{"formula": "Cu2GaAlTe4", "sg": "I-4", "case": "+2.4% uniaxial strain along [100], other dimensions held", "xc": "PBE+D3(BJ)", "remark": "doubtful: the gap is so narrow that the bands may be inverted", "conduction-band effective mass [m_0]": 0.04}